glassy InGaZnO4, In atom (bonded to 5 O; 3.24 Å from the defect) at an O vacancy holding one H (charge +1; as H on metal; the missing O was bonded to 2 Ga and 1 Zn; nearest metals Ga at 1.8 Å, Zn at 2.0 Å, Ga at 2.8 Å, In at 2.9 Å and In at 3.4 Å) | r²SCAN (remark: such values missed their lab check, which had only other elements; a learned potential made the glass; includes a lasting rearrangement of the glass; the sign means little, as η is near 1) | ¹¹⁵In nuclear quadrupole coupling constant (C_Q): 228 MHz | asymmetry parameter of the nuclear quadrupole interaction: 0.96